Relaxed structures from a DFT study of a free-standing (210) film of 4 cation layers cut from brookite (Pbca) TiO2; indexed on a 9.2 × 5.4 × 5.1 Å cell, with 4 HF taken up on each face per 73 Å² cell

They can include metastable forms, forms that only their symmetry keeps from distorting, and reference structures, such as a clean host or a free molecule. Many lattices were held, and may come from another functional. Learned potentials proposed many of the starting structures, and made any amorphous part.

A film (8 F, 8 H, 64 O and 32 Ti atoms), relaxed in r2SCAN+rVV10:
112
Lattice="5.1229 0 0 0 14.229 0 0 0 29.1" pbc="T T F"
F 5.114 1.482 7.024
F 3.794 5.414 7.036
F 2.577 8.598 7.025
F 3.897 12.526 7.035
H 2.667 0.304 7.235
H 5.021 7.413 7.237
H 1.337 3.962 7.266
H 1.226 11.062 7.267
O 2.76 0.745 8.088
O 4.933 7.859 8.087
O 1.668 4.144 8.151
O 0.902 11.258 8.151
Ti 4.469 1.472 8.69
Ti 3.306 5.066 8.72
Ti 3.224 8.587 8.69
Ti 4.387 12.18 8.719
O 4.224 3.321 8.816
O 3.469 10.436 8.817
O 2.391 6.739 9.017
O 0.178 13.854 9.016
O 4.943 5.586 9.591
O 2.75 12.7 9.591
O 0.93 1.92 9.742
O 1.64 9.035 9.742
Ti 1.834 0.136 9.817
Ti 0.736 7.251 9.817
Ti 0.705 3.771 9.9
Ti 1.865 10.886 9.9
O 3.468 1.119 10.427
O 4.225 8.234 10.427
O 2.388 4.438 10.495
O 0.182 11.554 10.495
O 4.938 3.731 11.577
O 0.951 7.083 11.643
O 2.755 10.845 11.577
O 1.618 14.198 11.643
Ti 3.272 0.91 12.249
Ti 3.26 4.423 12.213
Ti 4.421 8.025 12.25
Ti 4.433 11.537 12.212
O 3.508 6.254 12.333
O 4.184 13.368 12.333
O 2.378 2.591 12.541
O 0.192 9.705 12.541
O 4.939 1.436 13.047
O 2.753 8.551 13.047
O 1.63 4.89 13.246
O 0.941 12.005 13.245
Ti 0.713 3.115 13.324
Ti 1.857 10.229 13.324
Ti 1.864 6.732 13.383
Ti 0.705 13.847 13.383
O 2.376 0.285 14.023
O 4.188 4.061 13.953
O 0.193 7.4 14.023
O 3.505 11.174 13.953
O 0.943 2.926 15.148
O 2.755 6.702 15.078
O 1.627 10.041 15.148
O 4.938 13.816 15.078
Ti 3.267 0.254 15.718
Ti 4.426 7.369 15.718
Ti 4.419 3.872 15.777
Ti 3.275 10.986 15.777
O 3.502 2.096 15.855
O 4.191 9.211 15.855
O 0.192 5.55 16.054
O 2.378 12.665 16.054
O 2.754 4.396 16.56
O 4.94 11.51 16.56
O 1.623 0.733 16.768
O 0.947 7.847 16.768
Ti 1.872 2.564 16.888
Ti 1.86 6.076 16.852
Ti 0.699 9.679 16.888
Ti 0.711 13.191 16.851
O 0.194 3.256 17.524
O 3.513 7.018 17.458
O 2.377 10.37 17.524
O 4.181 14.133 17.457
O 2.744 2.547 18.605
O 4.95 9.662 18.606
O 1.664 5.866 18.674
O 0.907 12.981 18.673
Ti 4.427 3.215 19.201
Ti 3.267 10.33 19.201
Ti 3.297 6.85 19.284
Ti 4.397 13.965 19.283
O 4.201 5.066 19.359
O 3.492 12.181 19.358
O 0.189 1.401 19.51
O 2.382 8.515 19.51
O 2.74 0.247 20.084
O 4.954 7.361 20.084
O 0.909 3.665 20.283
O 1.663 10.78 20.284
Ti 1.826 1.921 20.381
Ti 0.663 5.514 20.411
Ti 0.745 9.035 20.38
Ti 1.908 12.629 20.411
O 3.465 2.842 20.95
O 2.371 6.243 21.015
O 4.23 9.957 20.95
O 0.199 13.357 21.014
H 3.784 3.048 21.833
H 3.901 10.145 21.835
H 2.453 6.698 21.862
H 0.111 13.804 21.863
F 1.337 1.573 22.065
F 0.016 5.502 22.076
F 1.235 8.686 22.064
F 2.555 12.619 22.076

A film (8 F, 8 H, 64 O and 32 Ti atoms), relaxed in r2SCAN+rVV10:
112
Lattice="5.1229 0 0 0 14.229 0 0 0 29.5" pbc="T T F"
F 0.004 1.479 7.006
F 3.805 5.412 7.017
F 2.577 8.601 7.007
F 3.901 12.527 7.022
H 2.699 0.259 7.228
H 1.374 3.894 7.247
H 5.01 7.381 7.224
H 1.204 10.994 7.254
O 2.77 0.732 8.065
O 1.674 4.14 8.127
O 4.937 7.851 8.064
O 0.91 11.254 8.132
Ti 4.476 1.466 8.67
Ti 3.311 5.062 8.699
Ti 3.231 8.582 8.67
Ti 4.395 12.174 8.703
O 4.228 3.314 8.797
O 3.478 10.43 8.801
O 2.398 6.735 8.997
O 0.185 13.848 9
O 4.949 5.58 9.57
O 2.757 12.694 9.573
O 0.94 1.915 9.718
O 1.644 9.03 9.72
Ti 1.842 0.13 9.798
Ti 0.74 7.246 9.797
Ti 0.71 3.765 9.877
Ti 1.873 10.88 9.884
O 3.476 1.114 10.408
O 4.231 8.23 10.407
O 2.392 4.436 10.474
O 0.191 11.551 10.48
O 4.945 3.724 11.554
O 0.958 7.08 11.622
O 2.763 10.84 11.56
O 1.627 14.193 11.625
Ti 3.281 0.904 12.23
Ti 3.266 4.422 12.188
Ti 4.428 8.022 12.23
Ti 4.44 11.53 12.196
O 3.516 6.251 12.31
O 4.192 13.362 12.316
O 2.385 2.585 12.52
O 0.199 9.702 12.523
O 4.948 1.43 13.028
O 2.76 8.548 13.026
O 1.637 4.886 13.222
O 0.949 12 13.228
Ti 0.722 3.109 13.299
Ti 1.864 10.225 13.312
Ti 1.871 6.729 13.364
Ti 0.713 13.841 13.364
O 4.193 4.057 13.927
O 3.513 11.168 13.94
O 2.385 0.277 14.006
O 0.201 7.397 14.002
O 0.948 2.923 15.124
O 2.765 6.703 15.052
O 1.632 10.039 15.134
O 4.947 13.807 15.062
Ti 3.277 0.241 15.699
Ti 4.424 3.876 15.746
Ti 4.432 7.362 15.698
O 3.511 2.088 15.83
O 4.196 9.204 15.843
Ti 3.282 10.974 15.764
O 0.198 5.545 16.026
O 2.389 12.658 16.043
O 2.762 4.392 16.531
O 4.947 11.503 16.552
O 1.632 0.726 16.748
O 0.957 7.844 16.742
Ti 1.863 6.074 16.838
Ti 0.721 13.183 16.84
Ti 1.895 2.555 16.853
Ti 0.702 9.67 16.884
O 3.53 7 17.444
O 4.192 14.129 17.446
O 0.201 3.25 17.502
O 2.382 10.356 17.514
O 2.763 2.547 18.568
O 1.65 5.889 18.642
O 4.952 9.64 18.599
O 0.92 12.978 18.66
Ti 4.453 3.215 19.15
Ti 3.267 10.302 19.195
O 4.203 5.039 19.336
Ti 3.285 6.807 19.264
O 3.5 12.17 19.346
Ti 4.395 13.941 19.271
O 0.204 1.403 19.504
O 2.381 8.489 19.51
O 2.756 0.254 20.064
O 4.955 7.321 20.128
Ti 1.821 1.921 20.342
O 0.945 3.668 20.266
O 1.663 10.769 20.268
Ti 0.749 9.011 20.392
Ti 1.916 12.613 20.4
Ti 0.643 5.516 20.479
F 3.489 2.829 20.916
O 4.225 9.944 20.936
O 2.383 6.184 21.008
O 0.212 13.358 20.995
H 2.986 5.945 21.733
H 3.839 9.968 21.818
H 0.103 13.786 21.852
F 1.388 1.591 22.038
O 4.918 5.353 22.093
F 1.212 8.744 22.08
F 2.562 12.625 22.06
H 4.839 4.479 22.494

A film (8 F, 8 H, 64 O and 32 Ti atoms), relaxed in r2SCAN+rVV10:
112
Lattice="5.1229 0 0 0 14.229 0 0 0 29.5" pbc="T T F"
F 5.108 1.477 6.989
F 3.79 5.41 7.006
F 2.574 8.591 6.993
F 3.891 12.522 7.007
H 2.665 0.297 7.202
H 1.332 3.96 7.234
H 5.024 7.416 7.206
H 1.229 11.074 7.236
O 2.755 0.74 8.053
O 1.663 4.141 8.119
O 4.929 7.857 8.058
O 0.897 11.252 8.121
Ti 4.464 1.469 8.656
Ti 3.301 5.062 8.689
Ti 3.219 8.582 8.659
Ti 4.382 12.176 8.69
O 4.219 3.318 8.783
O 3.463 10.431 8.786
O 2.387 6.737 8.987
O 0.173 13.85 8.983
O 4.938 5.582 9.56
O 2.745 12.696 9.56
O 0.925 1.916 9.708
O 1.636 9.03 9.713
Ti 1.829 0.133 9.783
Ti 0.731 7.247 9.789
Ti 0.7 3.767 9.869
Ti 1.86 10.88 9.869
O 3.463 1.116 10.392
O 4.22 8.23 10.398
O 2.384 4.435 10.463
O 0.176 11.548 10.464
O 4.933 3.729 11.544
O 2.748 10.841 11.547
O 0.946 7.079 11.615
O 1.613 14.194 11.608
Ti 3.268 0.911 12.215
Ti 3.257 4.419 12.18
Ti 4.416 8.02 12.22
Ti 4.427 11.532 12.182
O 3.503 6.251 12.303
O 4.179 13.364 12.299
O 2.375 2.589 12.507
O 0.187 9.701 12.512
O 4.934 1.433 13.012
O 2.748 8.548 13.018
O 1.626 4.888 13.215
O 0.935 12.001 13.215
Ti 0.711 3.112 13.298
Ti 1.852 10.225 13.294
Ti 0.698 13.843 13.343
Ti 1.86 6.728 13.355
O 4.186 4.059 13.921
O 3.5 11.168 13.923
O 2.369 0.285 13.986
O 0.189 7.396 13.996
O 4.931 13.815 15.041
O 0.941 2.926 15.115
O 2.751 6.702 15.05
O 1.623 10.034 15.121
Ti 3.254 0.262 15.677
Ti 4.42 3.866 15.745
Ti 4.422 7.362 15.69
Ti 3.271 10.981 15.747
O 3.502 2.095 15.821
O 4.187 9.205 15.831
O 0.189 5.549 16.026
O 2.369 12.66 16.013
O 2.75 4.396 16.521
O 4.935 11.507 16.523
O 1.619 0.732 16.73
O 0.944 7.845 16.746
Ti 1.857 6.069 16.827
Ti 0.706 13.19 16.795
Ti 1.876 2.566 16.878
Ti 0.696 9.673 16.858
O 3.511 7.01 17.432
O 4.164 14.125 17.417
O 0.198 3.251 17.495
O 2.375 10.37 17.501
O 2.755 2.562 18.563
O 4.946 9.667 18.581
O 0.899 12.983 18.62
O 1.666 5.853 18.65
Ti 4.424 3.183 19.171
Ti 3.26 10.305 19.179
Ti 4.38 13.988 19.23
O 4.216 5.053 19.332
Ti 3.304 6.824 19.257
O 3.482 12.175 19.356
O 0.174 1.384 19.481
O 2.382 8.509 19.485
O 2.716 0.245 20.014
O 4.955 7.354 20.056
O 0.909 3.641 20.298
O 1.648 10.781 20.261
Ti 1.893 12.627 20.316
Ti 1.817 1.915 20.448
Ti 0.664 5.491 20.394
Ti 0.743 9.018 20.356
O 3.476 2.837 20.931
O 4.224 9.944 20.927
F 0.157 13.357 20.926
O 2.376 6.225 20.98
H 3.925 2.753 21.779
H 3.856 10.016 21.813
H 2.511 6.606 21.855
F 1.234 8.688 22.041
F 2.386 12.747 22.041
O 1.373 1.439 22.11
F 0.025 5.529 22.059
H 1.517 0.571 22.511
